First-principles data

According to HSE06 at r2SCAN's lattice, a germanium substitutional on silicon adjacent to a carbon substitutional on silicon in quartz (silicon(IV) oxide) (P3_221, No. 154) (charge 0, C1 symmetry, local vibrational mode: the highest of 5, in a phonon gap) (remark: its lab check passed, but had no case like this) has a wave number within the harmonic approximation of 1060 cm⁻¹.